DFT results

With DFT-PBEsol, we obtain for Sc3GeO (space group #221) a bulk modulus of 117 GPa. Calculations on AlMnCr (space group #107) with DFT-HSE06 yield a bulk modulus of 218 GPa. Calculations on Ba2Mg3CdSb4 (space group C222) with DFT-PBEsol yield a bulk modulus of 38 GPa. With PET-OMat-S (machine-learned potential), we obtain for Ti3WZr2 (space group #166) a bulk modulus of 112 GPa.